Calculated properties

Compound, Symmetry, Case, Functional, Average volume per atom [Å³ per atom]
Ba2SrSeO6, Fm-3m, -, r2SCAN+D4, 14.6
CdZn3Te4, P-4m2, +0.8% biaxial strain in the (001) plane, DFT (PBEsol), 29.6